DFT results

Cu₂ZnSnO₄ in C2/m, neutral antisite zinc on the tin sublattice, 32-atom supercell, referenced to the pure elements by r2SCAN (remark: doubtful) => defect formation energy 1.62 eV
InGa₅P₄As₂ in Pm, neutral gallium monovacancy (site 1 of 5), 24-atom supercell, referenced to the pure elements by PBEsol (remark: doubtful) => defect formation energy 3.64 eV
FeCoPdNi in P4mm, neutral Co-on-Pd antisite, 32-atom cell, from the pure elements by PET-OMat-S (machine-learned potential) => defect formation energy 0.04 eV
Ca₆As₃O₂ in I4/mmm, neutral interstitial calcium, 33-atom supercell, referenced to the pure elements by r2SCAN => defect formation energy -1.70 eV
MgRhCu2 in P4/mmm, neutral Cu vacancy, 32-atom cell, from the pure elements by r2SCAN => defect formation energy 1.34 eV
rock-salt lead selenide in Fm-3m, neutral interstitial argon atom, Pb-rich case, periodic cell with 32 atoms by LAK (remark: doubtful: it includes the strain energy of another functional's geometry) => defect formation energy 3.32 eV
Ba₄Au₃Al in Pmm2, neutral barium monovacancy (site 4 of 4), 32-atom supercell, referenced to the pure elements by PBEsol => defect formation energy 1.87 eV
HfTi₃C₂N₂ in Pmmm, neutral hafnium monovacancy, 32-atom supercell, referenced to the pure elements by PBEsol => defect formation energy 7.08 eV
AgAl₆ in R-3m, neutral interstitial aluminum, Ag-rich case, periodic cell with 28 atoms by HSE06 (remark: doubtful: it includes the strain energy of another functional's geometry) => defect formation energy 3.96 eV
Ti3HfCN3 in Amm2, neutral N vacancy (next to 1 Hf and 5 Ti), 32-atom cell, from the pure elements by PET-MAD-S 1.6 (machine-learned potential) => defect formation energy 3.05 eV
Pd₅Ag₂Bi in C2/m, neutral antisite palladium on the bismuth sublattice, 32-atom supercell, referenced to the pure elements by HSE06 (remark: doubtful: it includes the strain energy of another functional's geometry) => defect formation energy 1.56 eV
Nb₃Ge₂ in P4/mbm, neutral antisite niobium on the germanium sublattice, Ge-rich case, periodic cell with 30 atoms by r2SCAN+rVV10 (remark: doubtful: it includes the strain energy of another functional's geometry) => defect formation energy 3.72 eV
Sc2Ir3Sn2 in R3m, neutral Ir vacancy (site 3 of 3), 28-atom cell, from the pure elements by SOGGA (remark: doubtful: it includes the strain energy of another functional's geometry) => defect formation energy 1.10 eV
Zr₄TaN₄ in I4/m, neutral antisite tantalum on the zirconium sublattice, 36-atom supercell, referenced to the pure elements by optPBE-vdW (remark: doubtful: it includes the strain energy of another functional's geometry) => defect formation energy 1.34 eV
Hg₂Zn₂STe₃ in Cm, neutral antisite tellurium on the mercury sublattice (next to 2 S and 2 Te), 32-atom supercell, referenced to the pure elements by HSE06 (remark: doubtful: it includes the strain energy of another functional's geometry) => defect formation energy 2.01 eV
Co₂AlGe in Fm-3m, neutral antisite aluminum on the cobalt sublattice, 32-atom supercell, referenced to the pure elements by r2SCAN => defect formation energy 1.99 eV